Calculated properties

- Mg2VCl6 (C2/m): r2SCAN+U+rVV10 electrons per atom (filled shells, V 3d) 3.6, band centre from the valence band top (filled shells, V 3d) -0.82 eV, electrons per atom (filled shells, Cl 3p) 5.7, band centre from the valence band top (filled shells, Cl 3p) -3.70 eV
- BaAg4Br6 (No. 121): r2SCAN+rVV10 electrons per atom (filled shells, Ag 4d) 9.9, band centre from the valence band top (filled shells, Ag 4d) -2.43 eV, electrons per atom (filled shells, Ba 5p) 6.0, band centre from the valence band top (filled shells, Ba 5p) -12.33 eV, electrons per atom (filled shells, Br 4p) 5.6, band centre from the valence band top (filled shells, Br 4p) -2.43 eV
- CaLa5Au6 (Immm): r2SCAN electrons per atom (filled shells, La 5d) 2.3, band centre from the Fermi level (filled shells, La 5d) -2.43 eV, electrons per atom (filled shells, La 4f) 0.2, band centre from the Fermi level (filled shells, La 4f) -2.18 eV, electrons per atom (filled shells, Au 5d) 9.6, band centre from the Fermi level (filled shells, Au 5d) -4.83 eV
- Sr2As (Pnnm): r2SCAN+rVV10 electrons per atom (filled shells, As 4s) 1.8, band centre from the Fermi level (filled shells, As 4s) -10.20 eV, electrons per atom (filled shells, As 4p) 5.0, band centre from the Fermi level (filled shells, As 4p) -2.15 eV